Simulation summary

Task: estimate the PBEsol on rescaled r2SCAN geometries result for a free-standing (111) slab, 3.1 nm thick, of copper [Fm3̄m] (15 atomic layers, with 9 H atoms/nm² adsorbed in an ordered layer on the top face).
Answer: density of states at the Fermi level (per atom of the conductor) 0.308 states/(eV atom)

Task: estimate the LDA on PBEsol geometries result for phosphorus atoms randomly occupying silicon lattice sites in nickel monosilicide [Pnma] (12.0 per 100 lattice sites, or 24% of the Si sites).
Answer: density of states at the Fermi level 0.37 states/(eV atom)

Task: estimate the PBEsol on rescaled r2SCAN geometries result for a free-standing (111) slab, 0.42 nm thick, of ruthenium monosilicide [Pm3̄m] (5 atomic layers, both faces Si-terminated).
Answer: density of states at the Fermi level 0.493 states/(eV atom)

Task: estimate the r2SCAN on PBEsol geometries result for aluminum atoms randomly occupying zirconium lattice sites in ZrAl [Cmcm] (6.2 per 100 lattice sites, or 12% of the Zr sites).
Answer: density of states at the Fermi level 0.57 states/(eV atom)

Task: estimate the r2SCAN on PBEsol geometries result for random vacancies on the Sc sublattice of scandium trialuminide [Pm3̄m] (12.0 per 100 lattice sites, or 48% of the Sc sites).
Answer: density of states at the Fermi level 0.36 states/(eV atom)

Task: estimate the DFT-PBEsol result for aluminum atoms randomly occupying tantalum lattice sites in ditantalum nitride [P3̄m1] (6.1 per 100 lattice sites, or 9% of the Ta sites).
Answer: density of states at the Fermi level 0.38 states/(eV atom)

Task: estimate the PBEsol + non-self-consistent spin-orbit coupling on rescaled r2SCAN geometries result for a free-standing (111) slab, 0.89 nm thick, of iridium [Fm3̄m] (4 atomic layers).
Answer: density of states at the Fermi level 0.909 states/(eV atom)

Q: What does r2SCAN on PBEsol geometries give for Ti₂₀Si₈₀ in amorphous form (melt-quenched) (remark: a learned potential made the glass)?
A: The density of states at the Fermi level is 0.39 states/(eV atom).

Q: What does PBEsol on rescaled r2SCAN geometries give for a free-standing 2.35 nm thick (0001) film of Ru [P63/mmc] (11 atomic layers)?
A: The density of states at the Fermi level is 0.854 states/(eV atom).

Q: What does DFT-PBEsol give for randomly placed Al atoms on Pd sites in PdAl [P213] (6.2 per 100 lattice sites, or 12% of the Pd sites)?
A: The density of states at the Fermi level is 0.26 states/(eV atom).

Task: estimate the r2SCAN on PBEsol geometries result for germanium atoms randomly occupying silicon lattice sites in tungsten disilicide [I4/mmm] (3.2 per 100 lattice sites, or 5% of the Si sites).
Answer: density of states at the Fermi level 0.083 states/(eV atom)

Q: What does LDA on PBEsol geometries give for anti-site disordering in niobium trialuminide [I4/mmm] (D022 structure, long-range order parameter 0.75, where 1 is ordered and 0 random)?
A: The density of states at the Fermi level is 0.38 states/(eV atom) and the energy above the perfect crystal is 0.166 eV/atom.

Q: What does PBEsol on rescaled r2SCAN geometries give for a free-standing (100) slab, 1.24 nm thick, of cobalt disilicide [Fm3̄m] (9 atomic layers, both faces Si-terminated, with 7.1 Cl atoms/nm² adsorbed in an ordered layer on the top face)?
A: The density of states at the Fermi level (per atom of the conductor) is 0.399 states/(eV atom).

Task: estimate the PBEsol on rescaled r2SCAN geometries result for a free-standing 0.66 nm thick (111) film of Rh [Fm-3m] (3 atomic layers, with 8 F atoms/nm² adsorbed in an ordered layer on the top face).
Answer: density of states at the Fermi level (per atom of the conductor) 1.39 states/(eV atom)

Q: What does DFT-r2SCAN give for a free-standing (100) slab, 0.21 nm thick, of titanium nitride [Fm3̄m] (1 atomic layer) (remark: magnetic here, unlike the bulk, perhaps spuriously; another spin state competes)?
A: The density of states at the Fermi level is 0.620 states/(eV atom).

Task: estimate the LDA on PBEsol geometries result for amorphous W48Si12N40 (melt-quenched) (remark: a learned potential made the glass).
Answer: density of states at the Fermi level 0.40 states/(eV atom)

Task: estimate the LDA on PBEsol geometries result for anti-site disordering in trimolybdenum silicide [Pm3̄n] (long-range order parameter 0.89, where 1 is ordered and 0 random).
Answer: density of states at the Fermi level 0.52 states/(eV atom) and energy above the perfect crystal 0.072 eV/atom

Task: estimate the RPBE on rescaled r2SCAN geometries result for a free-standing wire, 1.07 nm across and running along [0001], of tantalum nitride [P6̄m2] (24 atoms per repeat, as Ta12N12) (remark: functionals differ widely on its moments; another spin state competes).
Answer: density of states at the Fermi level 0.366 states/(eV atom)

Task: estimate the LDA on PBEsol geometries result for silicon atoms randomly occupying tungsten lattice sites in ditungsten nitride [I4₁/amd] (12.0 per 100 lattice sites, or 18% of the W sites) (remark: many defects may have changed form on relaxing; not fully relaxed).
Answer: density of states at the Fermi level 0.41 states/(eV atom)

Task: estimate the DFT-PBEsol result for hydrogen atoms randomly occupying nitrogen lattice sites in hafnium nitride [Fm3̄m] (2.9 per 100 lattice sites, or 6% of the N sites).
Answer: density of states at the Fermi level 0.31 states/(eV atom)

Task: estimate the DFT-r2SCAN result for a free-standing (110) slab, 1.13 nm thick, of molybdenum disilicide [I4/mmm] (5 atomic layers, with 5.6 N atoms/nm² adsorbed in an ordered layer on the top face).
Answer: density of states at the Fermi level (per atom of the conductor) 0.295 states/(eV atom)

Task: estimate the DFT-PBEsol result for randomly distributed O interstitials in tantalum [Im3̄m] (6.0 per 100 lattice sites).
Answer: density of states at the Fermi level 1.0 states/(eV atom)

Q: What does PBEsol + non-self-consistent spin-orbit coupling on rescaled r2SCAN geometries give for a free-standing (100) slab, 1.23 nm thick, of silver [Fm3̄m] (6 atomic layers)?
A: The density of states at the Fermi level is 0.260 states/(eV atom).

Task: estimate the RPBE on rescaled r2SCAN geometries result for a free-standing wire, 2.66 nm across and running along [110], of aluminum [Fm3̄m] (99 atoms per repeat).
Answer: density of states at the Fermi level 0.435 states/(eV atom)